Computed values

[r2SCAN meta-GGA] HfTi5Ga6 (Immm), neutral Hf-on-Ga antisite (next to 4 Ga, 2 Hf and 6 Ti), 36-atom cell: average displacement of first-nearest-neighbor atoms away from the defect site = 0.029 angstrom, maximum change in position of a host atom = 0.074 angstrom
[r2SCAN meta-GGA] InGa2Al5N8 (P3m1), neutral Ga-on-In antisite, 64-atom cell: average displacement of first-nearest-neighbor atoms away from the defect site = -0.144 angstrom, maximum change in position of a host atom = 0.189 angstrom
[r2SCAN meta-GGA] L12 Ir3Sc (Pm-3m, #221), neutral Sc antisite on the Ir site, 32-site supercell: average displacement of first-nearest-neighbor atoms away from the defect site = 0.046 angstrom, maximum change in position of a host atom = 0.119 angstrom
[DFT (PBEsol)] Tl2CuAsO4 (P21), neutral Tl vacancy (3-fold site), 32-atom cell: average displacement of first-nearest-neighbor atoms away from the defect site = 0.249 angstrom, maximum change in position of a host atom = 0.499 angstrom
[r2SCAN meta-GGA] Mo5N3W (P3m1, #156), neutral Mo antisite on the W site, 36-site supercell: average displacement of first-nearest-neighbor atoms away from the defect site = 0.014 angstrom, maximum change in position of a host atom = 0.015 angstrom
[r2SCAN meta-GGA] In2Ir5Sn5 (I4mm, #107), neutral Sn-site vacancy (site 1 of 2), 36-site supercell: average displacement of first-nearest-neighbor atoms away from the defect site = 0.045 angstrom, maximum change in position of a host atom = 0.210 angstrom
[r2SCAN meta-GGA] Ru2GeSn (P4/mmm), neutral Ru-on-Sn antisite, 32-atom cell (remark: doubtful: the result may have an error that comes from the set-up or the analysis): average displacement of first-nearest-neighbor atoms away from the defect site = -0.036 angstrom
[r2SCAN meta-GGA] ScRhNi4 (F-43m), neutral Sc-on-Rh antisite, 24-atom cell: average displacement of first-nearest-neighbor atoms away from the defect site = 0.032 angstrom, maximum change in position of a host atom = 0.135 angstrom
[r2SCAN meta-GGA] AlSi2O6 (C222), neutral Al-on-Si antisite, 36-atom cell: average displacement of first-nearest-neighbor atoms away from the defect site = 0.111 angstrom, maximum change in position of a host atom = 0.385 angstrom
[DFT (PBEsol)] LiBaSb (P63/mmc), neutral Sb vacancy, 24-atom cell: average displacement of first-nearest-neighbor atoms away from the defect site = 0.047 angstrom, maximum change in position of a host atom = 0.065 angstrom
[r2SCAN meta-GGA] F6MgMnRb2 (Fm-3m, #225), neutral F-site vacancy, 40-site supercell: average displacement of first-nearest-neighbor atoms away from the defect site = -0.027 angstrom, maximum change in position of a host atom = 0.099 angstrom
[r2SCAN meta-GGA] V3InC2 (P63/mmc), neutral In vacancy, 48-atom cell: average displacement of first-nearest-neighbor atoms away from the defect site = 0.002 angstrom, maximum change in position of a host atom = 0.040 angstrom
[DFT (PBEsol)] Ag2Si2Tb (I4/mmm, #139), neutral Tb-site vacancy, 25-site supercell: average displacement of first-nearest-neighbor atoms away from the defect site = -0.006 angstrom, maximum change in position of a host atom = 0.036 angstrom
[r2SCAN meta-GGA] PbCd5S3Te3 (Cm), neutral S vacancy (site 2 of 3), 36-atom cell: average displacement of first-nearest-neighbor atoms away from the defect site = -0.096 angstrom, maximum change in position of a host atom = 0.772 angstrom
[HSE06 hybrid DFT] Mg2Se3Te3Zn4 (Cm, #8), neutral Se-site vacancy (site 2 of 3), 36-site supercell: average displacement of first-nearest-neighbor atoms away from the defect site = -0.035 angstrom, maximum change in position of a host atom = 0.840 angstrom
[r2SCAN meta-GGA] Al3As4In (I2_12_12_1, #24), neutral As-site vacancy (next to 4 Al), 32-site supercell: average displacement of first-nearest-neighbor atoms away from the defect site = -0.142 angstrom, maximum change in position of a host atom = 0.744 angstrom
[r2SCAN meta-GGA] Al3FeRh2 (P4/mmm, #123), neutral Fe-site vacancy, 24-site supercell: average displacement of first-nearest-neighbor atoms away from the defect site = 0.001 angstrom, maximum change in position of a host atom = 0.014 angstrom
[r2SCAN meta-GGA] CrMo2N4W (P-6m2, #187), neutral W-site vacancy, 32-site supercell: average displacement of first-nearest-neighbor atoms away from the defect site = 0.043 angstrom, maximum change in position of a host atom = 0.192 angstrom
[DFT (PBEsol)] NpOSe (P4/nmm, #129), neutral Np-site vacancy, 24-site supercell: average displacement of first-nearest-neighbor atoms away from the defect site = 0.174 angstrom, maximum change in position of a host atom = 0.174 angstrom
[r2SCAN meta-GGA] Se4SiY5 (I4/m, #87), neutral Y-site vacancy (next to 5 Se and 1 Si), 30-site supercell: average displacement of first-nearest-neighbor atoms away from the defect site = 0.014 angstrom, maximum change in position of a host atom = 0.056 angstrom
[r2SCAN meta-GGA] Na2O2Sr (P-3m1, #164), neutral Sr-site vacancy, 45-site supercell: average displacement of first-nearest-neighbor atoms away from the defect site = 0.215 angstrom, maximum change in position of a host atom = 0.215 angstrom
[r2SCAN meta-GGA] Cu2RhTi (P4/mmm, #123), neutral Rh antisite on the Ti site, 32-site supercell: average displacement of first-nearest-neighbor atoms away from the defect site = 0.003 angstrom, maximum change in position of a host atom = 0.074 angstrom
[r2SCAN meta-GGA] AgBi2LiSe4 (P2/m, #10), neutral Ag antisite on the Li site, 32-site supercell: average displacement of first-nearest-neighbor atoms away from the defect site = 0.013 angstrom, maximum change in position of a host atom = 0.034 angstrom
[DFT (PBEsol)] Al8Cr4Lu (I4/mmm, #139), neutral Cr-site vacancy, 26-site supercell (remark: doubtful): average displacement of first-nearest-neighbor atoms away from the defect site = 0.013 angstrom, maximum change in position of a host atom = 0.090 angstrom